DFT results

Co substituting for Fe (next to 8 Fe) in Fe3Ir (space group Fm-3m) (1 in 24) was studied in r2SCAN+rVV10, where its substitution energy equals -0.3 eV.
CdSnSb<sub>2</sub>(110) surface (space group I-42d, tetragonal) (9.2 Å slab) was studied in r2SCAN, where its electron affinity equals 4.4 eV.
SrPdP(100) surface (space group I4<sub>1</sub>md, tetragonal) (10.5 Å slab) was studied in LDA (remark: doubtful: it includes the strain energy of another functional's geometry), where its surface energy equals 1.3 J/m².
A neutral titanium vacancy (V<sub>Ti</sub>) in FeTi<sub>2</sub>O<sub>5</sub> (iron dititanate) (space group P-1, triclinic) (32 atoms per supercell, pure elements as reference) was studied in MS0 (remark: doubtful: it includes the strain energy of another functional's geometry), where its defect formation energy equals 7.1 eV.
Within rVV10, NbI3Br (space group C2/m) is found to have a volume of 35 Å³ per atom.
In<sub>2</sub>AlBSb<sub>4</sub> (space group Cm, monoclinic) was studied in PBEsol, where its bulk modulus equals 52 GPa.
Within BEEF-vdW, RuRh<sub>4</sub>Al<sub>5</sub>(110) surface (space group P4/mmm, tetragonal) (6.3 Å slab) (remark: doubtful: it includes the strain energy of another functional's geometry) is found to have a surface energy of 2.1 J/m².
Ni<sub>2</sub>V<sub>2</sub>O<sub>7</sub> (nickel pyrovanadate) (space group C2/m, monoclinic) was studied in PET-OMat-S (machine-learned potential), where its shear modulus (Hill average) equals 47.17 GPa, its Young's modulus (Hill average) equals 125.1 GPa, its Poisson's ratio (Hill average) equals 0.326, its longitudinal speed of sound in a polycrystal equals 6.706 km/s, its transverse speed of sound in a polycrystal equals 3.406 km/s and its elastic Debye temperature equals 492.4 K.
Within r2SCAN, Hf<sub>2</sub>S (dihafnium sulfide) (space group P6<sub>3</sub>/mmc, hexagonal) is found to have a density of states within about 0.2 eV of the Fermi level of 0.376 states/eV per atom.
Within HSE06, In2Si2O7 (space group C2/m) (remark: doubtful: it includes the strain energy of another functional's geometry) is found to have an energy of formation of -2.4 eV per atom.
Within r2SCAN, silicon incorporated on the carbon sublattice (Si<sub>C</sub>) in Ti<sub>3</sub>ZnCN (space group P-3m1, trigonal) (1 in every 8 substituted) is found to have a density of states within about 0.4 eV of the Fermi level of 0.435 states/eV per atom.
A neutral silicon vacancy (V<sub>Si</sub>) in Mg<sub>6</sub>La<sub>2</sub>Si<sub>3</sub> (space group P31m, trigonal) (periodic cell with 66 atoms) was studied in r2SCAN+SOC, where its density of states within about 0.4 eV of the Fermi level equals 0.253 states/eV per atom.
Within r2SCAN, tantalum incorporated on the scandium sublattice (Ta<sub>Sc</sub>) (14-fold site) in Sc<sub>3</sub>VRu<sub>4</sub> (space group P4/mmm, tetragonal) (1 in every 12 substituted) is found to have a density of states within about 0.4 eV of the Fermi level of 0.472 states/eV per atom.
LuTeH(11-20) surface (space group P-6m2, hexagonal) (9.6 Å slab) was studied in HSE06, where its calculated smallest direct gap equals 2.115 eV.
Within PET-OMAD-S (machine-learned potential), the (110) surface of AuSbTe (space group C2/c) (8.4 Å film) is found to have a surface energy of 0.3 J/m².
Lead incorporated on the niobium sublattice (Pb<sub>Nb</sub>) in NbS (niobium monosulfide) (space group P3m1, trigonal) (1 in every 18 substituted) was studied in vdW-DF3-opt2, where its density of states within about 0.4 eV of the Fermi level equals 0.638 states/eV per atom.
Within r2SCAN, magnesium incorporated on the calcium sublattice (Mg<sub>Ca</sub>) (next to 12 Au and 2 Ca) in Ca<sub>2</sub>Au<sub>3</sub>Bi (space group P6/mmm, hexagonal) (1 in every 12 substituted) (remark: doubtful) is found to have a density of states within about 0.4 eV of the Fermi level of 0.342 states/eV per atom.
Within r2SCAN+D4, a neutral native barium interstitial (Ba<sub>i</sub>) in cubic barium fluoride (space group Fm-3m, cubic) (24-atom host supercell, Ba-rich regime) is found to have a defect formation energy of 3.3 eV.
Within PBEsol, arsenic incorporated on the germanium sublattice (As<sub>Ge</sub>) (5-fold site) in ZrNi<sub>2</sub>Ge<sub>3</sub> (space group I4/mmm, tetragonal) (1 in every 12 substituted) is found to have a substitution energy of -0.3 eV.
Within N12, Hf<sub>2</sub>RuAl<sub>3</sub> (space group R-3m, rhombohedral) is found to have a density of states within about 0.4 eV of the Fermi level of 0.781 states/eV per atom.
Within PBEsol, the (100) surface of In2PAs (space group Pmn21) (10.6 Å film) (remark: doubtful: the k-mesh, or the interpolation on it, may be too coarse) is found to have a surface energy of 0.6 J/m².
A neutral nitrogen vacancy (V<sub>N</sub>) in Ti<sub>3</sub>AlN<sub>2</sub> MAX phase (periodic cell with 48 atoms) was studied in r2SCAN+rVV10, where its density of states within about 0.4 eV of the Fermi level equals 0.450 states/eV per atom.
Sc<sub>2</sub>Zn(100) surface (space group I4/mmm, tetragonal) (4.9 Å slab) was studied in HISS (remark: doubtful: it includes the strain energy of another functional's geometry), where its surface energy equals 1.4 J/m².
Iridium incorporated on the cobalt sublattice (Ir<sub>Co</sub>) (next to 9 Co and 3 Ni) in Co<sub>4</sub>Pd<sub>2</sub>Ni (space group R3m, rhombohedral) (with 25% iridium) was studied in r2SCAN, where its density of states within about 0.4 eV of the Fermi level equals 1.011 states/eV per atom, its spin polarisation near the Fermi level equals -58.69 %, its net spin moment of the cell equals 7.861 μB and its largest spin moment on one atom equals 2.071 μB.
La<sub>3</sub>Al<sub>3</sub>TlSn<sub>2</sub> (space group Cm, monoclinic) was studied in SevenNet-0 (machine-learned potential), where its bulk modulus equals 51 GPa.
Carbon incorporated on the nitrogen sublattice (C<sub>N</sub>) (4-fold site) in NaLi<sub>2</sub>H<sub>3</sub>N<sub>2</sub> (space group Pm, monoclinic) (1 in every 8 substituted) was studied in HSE06, where its calculated widest gap near the Fermi level equals 1.711 eV, its calculated gap between filled and empty levels equals 1.711 eV, its net spin moment of the cell equals 1 μB and its largest spin moment on one atom equals 0.196 μB.
Mg<sub>3</sub>CdSn<sub>2</sub>O<sub>8</sub> (space group Pm, monoclinic) was studied in DD-r2SCANH, where its calculated band gap equals 5.3 eV.
A neutral Pt interstitial in PtBi2 (space group P-3m1) (27-atom cell) was studied in HSEsol, where its density of states within about 0.4 eV of the Fermi level equals 0.468 states/eV per atom.
Within OFR2, HfPdNiAl (space group P63mc) is found to have a density of states within about 0.2 eV of the Fermi level of 0.584 states/eV per atom.
Within PET-OMat-S (machine-learned potential), Mg<sub>2</sub>Pd<sub>10</sub>AlGa<sub>3</sub> (space group Amm2, orthorhombic) is found to have a volume of 15 Å³ per atom.
Ag<sub>2</sub>Au<sub>2</sub>Sn (space group Cm, monoclinic) was studied in r2SCAN, where its bulk modulus equals 93 GPa.
Within HSE06, a neutral selenium vacancy (V<sub>Se</sub>) (site 1 of 3) in Zn<sub>2</sub>SSe (space group Cm, monoclinic) (periodic cell with 36 atoms) is found to have a mean outward shift of the defect site's first shell of neighbours of -0.201 Å and a largest shift of a host atom of 0.654 Å.